DFT results

- orthorhombic ZnK2O2 (121) surface [Ibam]: DFT-r2SCAN γ$_{surf}$ 0.5 J/m2
- orthorhombic CuLaBaTe$_{3}$ (101) [Pnma]: DFT-r2SCAN γ$_{surf}$ 0.4 J/m2
- tetragonal Ba$_{2}$CaCu$_{2}$HgO$_{6}$ (Hg-1212) [P4/mmm], (203) slab: DFT-r2SCAN (remark: may be polar) γ$_{surf}$ 0.9 J/m2
- Ca5Al6O14 [Cmc21], (001) surface: DFT-r2SCAN (remark: may be polar) γ$_{surf}$ 1.5 J/m2
- Ti4CO [I41md], (112) surface: DFT-r2SCAN γ$_{surf}$ 2.4 J/m2
- hexagonal IrCo$_{7}$ (20-21) [P-6m2]: DFT-r2SCAN γ$_{surf}$ 2.4 J/m2
- geikielite (magnesium titanate), (01-12) slab: DFT-r2SCAN γ$_{surf}$ 1.3 J/m2
- Y4Pd3Ga16 [P4/mmm], (101) surface: DFT-PBEsol γ$_{surf}$ 1.1 J/m2